{"compound": "amorphous HfO2 on amorphous Al2O3", "system": "Hf atom (bonded to 6 O at 2.01 to 2.40 Å; 2.3 Å from the defect's centre; 4.8 Å into the amorphous HfO2 from the interface) at an O vacancy (charge +2; 3.1 Å into the amorphous HfO2 from the interface) in a stack", "method": "PBEsol ΔSCF on HSE06 geometries", "remark": "atoms' shifts narrowly missed their lab check; one small model of the interface; the frozen core made Hf's shifts 21% too large in test molecules", "Hf 4f CLS vs. mean BE inside defect-free a-HfO₂ [eV]": 0.51, "hafnium 4f chemical shift excluding final-state screening, referred to the average photoemission line inside the amorphous HfO₂ film without the defect [eV]": 0.52, "core-hole relaxation contribution to the Hf 4f chemical shift vs. the defect-free a-HfO₂ interior average [eV]": -0.01}
{"compound": "amorphous SiO₂ with a monoclinic HfO₂(001) overlayer", "system": "Hf atom (bonded to 7 O at 1.94 to 2.65 Å; 0.6 Å into the monoclinic HfO2 from the interface) in a stack", "method": "r2SCAN ΔSCF on HSE06 geometries", "remark": "atoms' shifts narrowly missed their lab check; one small model of the interface; the frozen core made Hf's shifts 21% too large in test molecules", "Hf 4f BE shift vs. the mean BE inside m-HfO₂ [eV]": 0.12}
{"compound": "monoclinic ordered Hf₀.₅Zr₀.₅O₂", "space_group": "Pc", "system": "defect pair of a Ga dopant on a Hf site and an O vacancy defect, polar orthorhombic phase, Hf and Zr in alternate (001) planes, charge -1, on the O site with 2 Hf at 2.04 to 2.14 Å and 1 Zr at 2.17 Å, atom: Hf with 6 O at 2.01 to 2.24 Å, 2.2 Å from the defect", "method": "HSE06 ΔSCF on r2SCAN geometries", "remark": "such values missed their lab check, which had only other elements; the frozen core may make Hf's shifts 10 to 20% too large", "change in hafnium 4f binding energy from its perfect-crystal value [eV]": -0.20}
{"compound": "amorphous In₂O₃ capped with amorphous HfO₂", "system": "Hf atom (bonded to 6 O at 2.00 to 2.24 Å; 5.7 Å into the amorphous HfO2 from the interface) in a stack", "method": "r2SCAN ΔSCF on HSE06 geometries", "remark": "atoms' shifts narrowly missed their lab check; one small model of the interface; the frozen core made Hf's shifts 21% too large in test molecules", "Hf 4f CLS vs. mean BE inside a-HfO₂ [eV]": 0.13}
{"compound": "m-HfO₂(010) with TiN(001) top and bottom electrodes and 7.5 additional O atoms per nm²", "system": "Hf atom (bonded to 6 O at 1.96 to 2.23 Å; 3.0 Å into the monoclinic HfO2(010) from the electrode's outer plane) in a stack", "method": "PBEsol ΔSCF on r2SCAN geometries", "remark": "atoms' shifts narrowly missed their lab check; one small model of the interface; the shift's zero is unsure by a few tenths of an eV; the frozen core made Hf's shifts 21% too large in test molecules", "core-level shift (CLS) of Hf 4f from its mean binding energy in (010)-oriented monoclinic HfO₂ between 3 and 5.5 Å from the metal [eV]": -0.19, "ΔE_init(Hf 4f) relative to the mean binding energy 3–5.5 Å from the metal in monoclinic HfO₂(010) [eV]": -0.17, "final-state relaxation contribution to the Hf 4f XPS chemical shift from the average peak position 3 to 5.5 Å away from the metal in monoclinic HfO₂(010) [eV]": -0.02}
{"compound": "baddeleyite-type hafnium oxide", "system": "hafnium–oxygen divacancy, charge -2, on the O site with 3 Hf at 2.04 to 2.14 Å, atom: Hf with 7 O at 2.00 to 2.34 Å, 3.3 Å from the defect", "method": "HSE06 ΔSCF on r2SCAN geometries", "remark": "such values missed their lab check, which had only other elements; the frozen core may make Hf's shifts 10 to 20% too large", "change in hafnium 4f binding energy from its perfect-crystal value [eV]": -0.81}
{"compound": "HfO₂ layer on the (001) surface of silicon", "system": "Hf atom (bonded to 8 O at 2.03 to 2.81 Å; 3.0 Å into the amorphous HfO2 from the interface) in a stack", "method": "PBEsol ΔSCF on HSE06 geometries", "remark": "atoms' shifts narrowly missed their lab check; one small model of the interface; the frozen core made Hf's shifts 21% too large in test molecules", "Hf 4f CLS vs. mean BE inside a-HfO₂ [eV]": -0.04, "Hf 4f binding-energy shift in the initial-state approximation, referenced to the mean line inside the amorphous HfO₂ layer [eV]": 0.07, "final-state screening component of the Hf 4f XPS shift from the mean line in the bulk-like region of the amorphous HfO₂ [eV]": -0.11}
{"compound": "orthorhombic Hf0.5Zr0.5O2(100) on amorphous SiO2", "system": "Hf atom (bonded to 6 O at 2.05 to 2.10 Å; 2.2 Å from the defect's centre; 4.1 Å into the orthorhombic Hf0.5Zr0.5O2 from the interface) at an O vacancy (charge +2; 5.7 Å into the orthorhombic Hf0.5Zr0.5O2 from the interface) in a stack", "method": "HSE06 ΔSCF", "remark": "atoms' shifts narrowly missed their lab check; one small model of the interface; the alloy is an ordered stand-in; atoms move off their sites; the defect has rebonded away from its first site; the frozen core made Hf's shifts 21% too large in test molecules", "core-level Hf 4f binding-energy shift (relative to the mean line inside the orthorhombic Hf0.5Zr0.5O2 without the defect) [eV]": 0.27}